rev-vdW-DF2 gives InAl5N5Sb [P3m1, no. 156] a density of states within about 0.4 eV of the Fermi level of 0.096 states/eV per atom.

r²SCAN gives Ag4WO5 [I4/m, no. 87] (+2% (001) biaxial strain, out-of-plane dimension fixed) a theoretical smallest direct gap of 0.212 eV.